Simulation summary

| formula | space group | case | theory | remark | result |
|---|---|---|---|---|---|
| In2GaAlP4 | I-4 | - | r²SCAN | - | V/N 23 Å^3/atom |
| AgBiF₄ | I4₁/amd | - | vdW-DF | - | lowest optical-branch frequency at the BZ center (negative for an imaginary mode) 50.35 cm-1 |
| InAl₄P₄Sb | R3m | under uniaxial strain of -1.5% in the [11-20] direction | r²SCAN | - | average strain perpendicular to the loading direction 0.366 % |
| KNaSrSn | F-43m | lattice parameters set to KNaCaSn values | MS2 | - | computed min. direct gap 1.228 eV |
| B₃AlN₃As | Amm2 | at a pressure of 1.5 GPa | OFR2 | - | density of states N(E) averaged over approximately E_F ± 0.2 eV 0.118 states/eV per atom |
| ZrRuAuZn | I-4m2 | - | PBEsol+DMFT | - | max. long-lived d moment (PM state) 0.063 μ_B; maximum equal-time d-shell moment 1.427 μ_B; m*/m_band 1.071 |
| Hf₃PtCu₂ | P4/mmm | - | r²SCAN | - | density of states N(E) averaged over approximately E_F ± 0.2 eV 0.879 states/eV per atom; direction-averaged Drude plasma frequency 3.820 eV; basal-plane Drude plasma energy ħω_p 4.138 eV; c-axis Drude plasma frequency 3.087 eV; direction-averaged resistivity scaling figure of merit (ρ_0λ) 11.77 10⁻¹⁶ Ω m²; resistivity–mean free path product in the basal plane 10.54 10⁻¹⁶ Ω m² |
| Hf₃NbRu₂ | I-4m2 | - | HISS | doubtful | Hf₂Ru–Nb₂Ru mixing energy (P4/mmm endmembers as reference) 11.75 meV per atom |
| LiRuBr4 | I-4 | - | SevenNet-0 (machine-learned potential) | - | modulus of rigidity (Hill average) 4.74 GPa; Young's modulus (Voigt–Reuss–Hill average) 12.34 GPa; stiffness matrix element C11 12.52 GPa; stiffness matrix element C12 7.30 GPa; stiffness matrix element C13 9.65 GPa; stiffness matrix element C33 20.25 GPa |
| Zn2PS4 | I-42m | - | PET-OMat-S (machine-learned potential) | - | V/N 21 Å^3/atom |
| Mg₄RhAg | P4/mmm | - | MS-B86bl | - | density of states N(E) averaged over approximately E_F ± 0.2 eV 0.276 states/eV per atom |
| InGaTeS₅ | P1 | - | HSE | - | ΔH_f -0.4 eV per atom |